When PtIr2CuAl4 (space group P4mm, No. 99) is calculated with HSE06 hybrid DFT, the calculated band gap is 0.00 eV.